Simulation summary

GGA-PBEsol run on paramelaconite (Cu₄O₃), -1.5% strain applied along the [100] axis (remark: doubtful) finished: total energy per atom referenced to zero strain = 0.821 meV/atom, tension-positive uniaxial stress = -1.483 GPa
MACE-MPA-0 (machine-learned potential) run on CuGa₂PS₂ (space group I-4m2), +4.5% strain applied along the [001] axis finished: total energy per atom referenced to zero strain = 6.018 meV/atom, tension-positive uniaxial stress = 2.247 GPa
PET-OMat-S (machine-learned potential) run on Fe₂CoPd (space group Cmmm), +1% (001) biaxial strain finished: total energy per atom referenced to zero strain = 1.818 meV/atom, average in-plane stress (tensile positive) = 2.304 GPa
EAM (force field) run on Ti₃Al (trititanium aluminide) (space group P6₃/mmc), (11-20)-plane biaxial strain: +1%, cell clamped out of plane finished: total energy per atom referenced to zero strain = 2.981 meV/atom, average in-plane stress (tensile positive) = 2.702 GPa
CHGNet 0.3.0 (machine-learned potential) run on CuAu-ordered In₀.₅Ga₀.₅P, +2.4% (001) biaxial strain finished: total energy per atom referenced to zero strain = 3.422 meV/atom, average in-plane stress (tensile positive) = 0.963 GPa
PET-OMat-S (machine-learned potential) run on Co₂Pt₂Ni₃ (space group R-3m), -1.2% strain applied along the [1-100] axis finished: total energy per atom referenced to zero strain = 1.601 meV/atom, tension-positive uniaxial stress = -3.423 GPa
SCAN+rVV10 run on HfSiO₄ (hafnium(IV) silicate) (space group F-43m), uniaxial strain ∥ [110]: +2.4%, transverse dimensions constant finished: total energy per atom referenced to zero strain = 6.141 meV/atom, tension-positive uniaxial stress = 3.713 GPa
LDA run on antiperovskite Ti₃InN, uniaxial strain ∥ [001]: -2.4%, transverse dimensions constant finished: total energy per atom referenced to zero strain = 5.351 meV/atom, tension-positive uniaxial stress = -5.869 GPa
Tersoff (force field) run on orthorhombic tridymite (silicon(IV) oxide) (space group C222₁), +1% strain applied along the [100] axis finished: total energy per atom referenced to zero strain = 0.370 meV/atom, tension-positive uniaxial stress = 0.744 GPa
PET-OMAD-S (machine-learned potential) run on CsRb2ReO4 (space group I-4), -2.4% uniaxial strain along [110] finished: total energy per atom referenced to zero strain = 0.986 meV/atom, tension-positive uniaxial stress = -0.705 GPa
WC run on Pb₆S₂SeTe₃ (space group C2/m), +1.5% (001) biaxial strain finished: total energy per atom referenced to zero strain = 2.797 meV/atom, average in-plane stress (tensile positive) = 1.010 GPa
GGA-PBEsol run on chalcopyrite zinc germanium diarsenide (space group I-42d), +1.6% strain applied along the [100] axis finished: total energy per atom referenced to zero strain = 1.271 meV/atom, tension-positive uniaxial stress = 1.178 GPa
LDA run on Sr₂Rh₂GeSi (space group P4mm), (001)-plane biaxial strain: -3%, cell clamped out of plane (remark: doubtful: it relaxed to a cell whose proportions differ from the given one's by over 8%) finished: total energy per atom referenced to zero strain = 25.24 meV/atom, average in-plane stress (tensile positive) = -6.476 GPa
SevenNet-l3i5 (machine-learned potential) run on ε-tricobalt nitride, -1.5% (11-20) biaxial strain finished: total energy per atom referenced to zero strain = 2.253 meV/atom, average in-plane stress (tensile positive) = -2.405 GPa
MACE-MPA-0 (machine-learned potential) run on C40 tantalum disilicide (space group P6₄22), -1% strain applied along the [11-20] axis finished: total energy per atom referenced to zero strain = 1.851 meV/atom, tension-positive uniaxial stress = -4.122 GPa
r²SCAN run on BaZnSb₂ (space group P4/nmm), +1.6% (001) biaxial strain finished: total energy per atom referenced to zero strain = 4.148 meV/atom, average in-plane stress (tensile positive) = 1.352 GPa
PET-MAD-S 1.6 (machine-learned potential) run on SrCaTi₄O₁₀ (space group P1), -2% (100) biaxial strain finished: total energy per atom referenced to zero strain = 6.054 meV/atom, average in-plane stress (tensile positive) = -3.878 GPa
TM run on SrMg₆Al₂ (space group P4/mmm), -0.75% (001) biaxial strain finished: total energy per atom referenced to zero strain = 0.532 meV/atom, average in-plane stress (tensile positive) = -0.438 GPa
EAM (force field) run on FePtNi₄ (space group C2/m), +5.4% shear deformation between [001] and [010] finished: total energy per atom referenced to zero strain = 11.22 meV/atom, τ = 5.855 GPa
r²SCAN run on Mg₂GaAl₃O₈ (space group R3m), -1.2% (10-10) biaxial strain finished: total energy per atom referenced to zero strain = 3.732 meV/atom, average in-plane stress (tensile positive) = -4.961 GPa
GGA-PBEsol run on Ga₄Al₃InAs₆Sb₂ (space group Cm), +2.4% strain applied along the [100] axis finished: total energy per atom referenced to zero strain = 4.060 meV/atom, tension-positive uniaxial stress = 2.219 GPa
r²SCAN run on Ca₂Nb₂O₇ (calcium pyroniobate) (space group C2/m), -2% (001) biaxial strain finished: total energy per atom referenced to zero strain = 5.408 meV/atom, average in-plane stress (tensile positive) = -2.628 GPa
PET-OMat-S (machine-learned potential) run on MnPd₈ (space group I4/mmm), -0.5% (110) biaxial strain finished: total energy per atom referenced to zero strain = 0.278 meV/atom, average in-plane stress (tensile positive) = -0.622 GPa
MACE-MPA-0 (machine-learned potential) run on AuAl₈ (space group I4/mmm), -0.75% (100) biaxial strain finished: total energy per atom referenced to zero strain = 0.527 meV/atom, average in-plane stress (tensile positive) = -0.663 GPa